DFT results

compound	system	method	remark	result
reaction Ni(dmap)* → Ni(CH3N(CH3)CH2C(CH3)O)* + H* on Al/Ni-terminated NiAl(110)	dmap: 1-dimethylamino-2-propoxide	r²SCAN+rVV10//rev-vdW-DF2	the same calculation in rev-vdW-DF2 missed its lab check; the barrier may be too low, as DFT didn't follow the whole path	activation barrier from the adsorbed reactant 1.10 eV
BH3(ads) → BH2(ads) + H(ads) on acetylacetonate-covered Ru(0001) (2.5 ligands/nm²)	1.59 nm² cell, acac: acetylacetonate	r²SCAN+rVV10//rev-vdW-DF2	the same calculation in rev-vdW-DF2 missed its lab check on clean surfaces' barriers; the top lies below the separated reactants or products	activation barrier from the adsorbed reactant 0.44 eV; reverse activation barrier from the separately adsorbed products -0.08 eV
dissociation of adsorbed CH2C(O)CHCHCH into adsorbed CH2C(O)CHCCH and H on Mo(110)	-	rev-vdW-DF2	this method missed its lab check	activation barrier from the adsorbed reactant 0.59 eV
reaction RhCp(CO)2* → RhCp(CO)* + CO* on Rh(111) precovered with 3.8 NH per nm²	1.57 nm² cell	r²SCAN+rVV10//rev-vdW-DF2	the same calculation in rev-vdW-DF2 missed its lab check on clean surfaces' barriers; the slab's lower magnetic state isn't used	activation barrier from the adsorbed reactant 0.27 eV; energy of the transition state relative to the gas-phase reactant -3.07 eV; energy of the transition state less that on the clean surface, both relative to the gas 0.53 eV
dissociation of adsorbed SiClF into adsorbed SiCl and an adsorbed F atom on Si-terminated PtSi(011) (axes b < a < c)	-	optB88-vdW//rev-vdW-DF2	the same calculation in rev-vdW-DF2 missed its lab check	activation barrier from the adsorbed reactant 0.68 eV
Rh(C2H5)F2* fragmentation step giving RhF2* + C2H5* on a RhAl(110) slab with an Al/Rh mixed termination	-	rev-vdW-DF2	this method missed its lab check	activation barrier from the adsorbed reactant 1.11 eV
the reaction SiHCl2* → SiHCl* + Cl* on Si-terminated HfSi(210) (axes b < c < a)	-	RPBE//rev-vdW-DF2	-	activation barrier from the adsorbed reactant 0.12 eV
SiBr4* → SiBr3* + Br* on Si-terminated TiSi(210) (b < c < a)	-	RPBE//rev-vdW-DF2	the saddle is mainly another motion than the bond's breaking; the reactant is unbound in this method, so this means little	activation barrier from the adsorbed reactant 0.28 eV
the reaction CH2C* → CH2* + C* on Mo/N-terminated β-Mo2N(001)	-	r²SCAN+rVV10//rev-vdW-DF2	the same calculation in rev-vdW-DF2 missed its lab check	activation barrier from the adsorbed reactant 1.27 eV
decomposition CH2CH(O)CH2NC* → CH2CHCH2NC* + O* over Ni-terminated δ-Ni2Si(100), indexed with b < a < c	-	optB88-vdW//rev-vdW-DF2	the same calculation in rev-vdW-DF2 missed its lab check	activation barrier from the adsorbed reactant 0.46 eV
splitting of C2H5* into CH3* and CH2* on Al-terminated γ-TiAl(110)	-	optB88-vdW//rev-vdW-DF2	the same calculation in rev-vdW-DF2 missed its lab check	activation barrier from the adsorbed reactant 1.25 eV
CNH(a) → CN(a) + H(a) step on the C49-TiSi2(021) slab terminated by Si (bulk cell with a < c < b)	-	r²SCAN+rVV10//rev-vdW-DF2	the same calculation in rev-vdW-DF2 missed its lab check	activation barrier from the adsorbed reactant 0.99 eV